DFT results

cesium lithium plutonium chloride CsLiPuCl4 (space group P2_1/m); r²SCAN+rVV10; volume magnetization μ0M: 0.38 T
potassium copper bromide KCuBr2 (space group Cmcm); r²SCAN+rVV10; EFG Vzz (K): 0.50 ×10²¹ V/m²; quadrupole asymmetry parameter for potassium: 0.16; absolute value of the nuclear quadrupole coupling constant of potassium: 0.724 MHz; highest NQR transition frequency for K: 0.363 MHz; EFG Vzz (Cu): -1.65 ×10²¹ V/m²; quadrupole asymmetry parameter for copper: 0.70
Yb2Pd6In13 intermetallic (space group C2/m); r2SCAN; ratio of absorption cross-section to particle volume for a small sphere suspended in water at wavelengths of 400 to 700 nm: 15 μm²/μm³; ratio of absorption cross-section to particle volume for a small sphere suspended in water at wavelengths of 700 to 1350 nm: 3.7 μm²/μm³
Y2PdAl8 intermetallic (space group P4/mmm); r2SCAN; ρλ product along the least favorable axis: 34.6 ×10⁻¹⁶ Ω m²
Sc6RhAl5 intermetallic (space group Cmmm); r2SCAN; unscreened free-electron (Drude) plasma energy: 2.23 eV; smallest principal value of unscreened ħω_p: 2.02 eV; first (lowest) plasmon energy: 14.50 eV; Q_LSP (−ε′/ε″) at 633 nm: 0.01; solar absorptance of an opaque sample: 43 %; luminous transmittance of a 10 nm thick film: 22 %
strontium iron molybdenum oxide Sr4FeMoO8 (space group C2/m); r²SCAN+U; me* at 2° from [10−1]: 0.74 m0; me* at 2° from [101]: 0.95 m0
scandium platinum oxide Sc6Pt2O (space group P2_1/c); r2SCAN; mean Bader basin volume V_Bader of Sc: 13.3 Å3; mean Bader basin volume V_Bader of Pt: 37.1 Å3; mean Bader basin volume V_Bader of O: 12.7 Å3
AcBr2F (space group R3m); r²SCAN+rVV10; minimum actinium–fluorine bond distance d_min: 2.52 Å; minimum actinium–bromine bond distance d_min: 3.21 Å
YNiRu2C (space group P4/mmm); r2SCAN; ρλ product along the least favorable axis: 42.8 ×10⁻¹⁶ Ω m²; spin polarisation of the current: -35 %
Mg2ZrGa intermetallic (space group P4/mmm); r2SCAN; color coordinate L*: 76; a* value: 1; CIELAB b* (+ yellow, − blue): 2; CIELAB chroma C*: 2
ZrNi5Al4 intermetallic (space group P4/mmm); r2SCAN; minimum nickel–aluminum bond distance d_min: 2.45 Å; minimum zirconium–nickel bond distance d_min: 2.80 Å
chromium titanium tantalum oxide CrTiTaO6 (space group P-31c); r²SCAN+U; ab-plane effective electron mass: 1.6 m0; me* along c: 2.1 m0